## Cl/Si(100)-(2×1) (1 ML, one Cl per dimer atom), surface Si atom (bonded to Cl and 2 Si, and to C of the adsorbate; 1.8 Å below the adsorbate-free surface's top heavy atom) beside reacted HCHO (inserted into a surface Si-Si bond), surface coverage 0.85 nm⁻²
PBEsol ΔSCF on r2SCAN+rVV10 geometries results
remark: other products may be lower
Si 2p3/2 binding energy (referenced to the vacuum level of the adsorbate-free surface, calibrated to one measured line): 105.79 eV
Si 2p3/2 chemical shift referenced to the substrate's own Si 2p3/2 line: 0.78 eV

## PtSSe/GaS van der Waals bilayer in AbbA CaB stacking, upper PtSSe layer with Se facing GaS, S facing vacuum and Pt in between, atomic planes listed from the bottom, A/B/C for anions, layers strained to share one in-plane unit cell
rev-vdW-DF2 results
remark: not checked against measurements
VBM relative to the vacuum level above: -6.530 eV
CBM energy referenced to the top-surface vacuum level: -5.035 eV

## InP (indium monophosphide) in #216, Ti_In at the In core of the 30° Shockley partial dislocation, Burgers vector 1/6⟨112⟩, line along ⟨110⟩, glide plane (111), core structure: glide set, with its core atoms paired along the line, one defect per 16.7 Å of line
HSE06 on r2SCAN geometries results
remark: not checked against measurements
most stable charge state at the dislocation core with the Fermi level 65% of the way up the gap: 0.00 e
most stable charge state in the bulk with the Fermi level 65% of the way up the gap: 0.00 e
ε(+1/0) − E_VBM,bulk at the core: 0.86 eV
charge transition level ε(+1/0) in the bulk, relative to the VBM: 0.59 eV

## o-hafnium(IV) oxide in #29, hydrogen interstitial next to titanium substituting for hafnium, charge +2, spin 1/2, about C1 symmetry, nucleus: Hf with 7 O at 2.11 to 2.22 Å, 2.16 Å from the atom with the most spin
DD-PBE0 on HSE06 geometries results
remark: hardly checked against measurements for such a metal; the electron may be partly the host's own; the isotropic part lacks core polarization
Hf-177 isotropic HFCC: -13.2 MHz
¹⁷⁷Hf anisotropic hyperfine parameter b (A∥ = a + 2b): -0.47 MHz

## Cd-doped BAs (F-43m, 3.12% of B sites substituted, 1.1×10²¹ cm⁻³), periodic dopants in charge state q = 0, undoped lattice parameters from r2SCAN, w/o SOC
TASK on r2SCAN geometries results
remark: not checked against measurements
dopant-induced VB edge shift (host-core reference): 0.368 eV
VBM spectral weight: 73 %
projection of the VBM state onto Cd: 7.8 %
CBM shift upon doping, with host-core alignment: 0.070 eV
band-unfolding weight of the CBM state: 94 %
proportion of the CBM wavefunction residing on Cd: 1.7 %

## bixbyite diindium trioxide, missing indium atom next to tin substituting for indium, first In site 6-coordinate by O, mean 2.18 Å, second In site 6-coordinate by O, mean 2.19 Å, spin-only moments 1 μB (charge +1) and 0 μB (charge 0)
HSE results
remark: one charge is never the lowest (negative U); a lower electronic state was found; the host also self-traps holes; from an extrapolated curve; such barriers missed their lab check, and real ones can be far lower
E_b,p (classical, CC diagram, q = 0 before capture): 0.05 eV

## amorphous In-Zn oxide (In:Zn = 2:1), In atom (bonded to 5 O at 2.10 to 2.16 Å), defect-free, quenched sample 4
HSE06 on r2SCAN geometries results
remark: such values missed their lab check, which had only other elements; a learned potential made the glass
¹¹⁵In C_Q: 153 MHz

## HfSiO4 (hafnium(IV) silicate) in #141, missing oxygen atom next to aluminum substituting for silicon, q = +1
r²SCAN results
remark: such values missed their lab check
initial-state O 1s BE shift vs. the perfect crystal (avg. of 2 atoms, 3.8 Å from defect center): 0.38 eV
initial-state Si 2p core-level binding energy shift relative to the pristine crystal for an atom 4.0 Å from the defect center: 0.42 eV
initial-state Si 2p core-level binding energy shift relative to the pristine crystal for an atom 5.1 Å from the defect center: 0.54 eV
initial-state O 1s core-level binding energy shift relative to the pristine crystal for an atom 5.3 Å from the defect center: 0.73 eV
initial-state O 1s core-level binding energy shift relative to the pristine crystal for an atom 5.5 Å from the defect center: 0.62 eV

## GeSe in the amorphous state, reaction Ge-Ge + H2O → Ge-OH + H-Ge of one molecule with one Ge-Ge bond, one bond selected for low TS energy, r = 2.65 Å, CN(attacked Ge) = 2 Se + 2 Ge, CN(leaving Ge) = 2 Se + 2 Ge, angles to the bond at the leaving atom 99°, 108° and 140°
PBE0-D3(BJ) on r2SCAN+rVV10 geometries results
remark: a learned potential made the glass; the highest of 2 saddles
calculated zone-centre energy gap of the cell at the reaction's saddle point: 1.94 eV

## MgZnO2 in Pmc21, P on O's site, an ordered alloy, on the 2a site with 2 Mg + 2 Zn neighbours at a mean 1.98 Å
r²SCAN results
shortest P–Zn bond length, q = 0: 2.21 Å
off-center displacement of P (charge state 0): 0.09 Å
shortest P–Zn bond length, q = -1: 2.19 Å
off-center displacement of P (charge state -1): 0.04 Å

## ordered Hf0.5Zr0.5O2 in #7, nitrogen substituting for oxygen next to nitrogen substituting for oxygen, polar orthorhombic phase, Hf and Zr in alternate (001) planes, charge +3, spin 1/2, on the O site with 2 Hf and 1 Zr at a mean 2.11 Å and the O site with 2 Hf and 2 Zr at a mean 2.19 Å, about C1 symmetry, nucleus: O with 2 Hf at 2.04 to 2.15 Å and 1 Zr at 2.18 Å, 2.61 Å from the atom with the most spin
HSE results
¹⁷O A-tensor eigenvalue of smallest magnitude: -5.94 MHz
¹⁷O A-tensor eigenvalue of intermediate magnitude: -6.12 MHz
largest-magnitude principal value of the ¹⁷O hyperfine tensor: -17.7 MHz
core spin-polarisation contribution to A_iso(¹⁷O): 3.01 MHz

## gas-phase abstraction step [Cu(dmap)2] + OH → [Cu(CH3N(CH3)CHCH(CH3)O)(dmap)] + H2O, dmap: 1-dimethylamino-2-propoxide
ωB97X-D3(BJ) results
remark: spin-contaminated
entropy of activation at 298 K and 1 bar (singlet pathway, from separated reactants): -158.0 J/(mol K)
ΔZPE‡ (singlet, relative to separated reactants): -2.7 kJ mol⁻¹